Calculated properties

PbSnRh6 (#65); DFT-LDA (remark: doubtful: it includes the strain energy of another functional's geometry); mixing energy relative to Rh3Sn and Rh3Pb in the I4/mmm structure: 1.991 meV atom⁻¹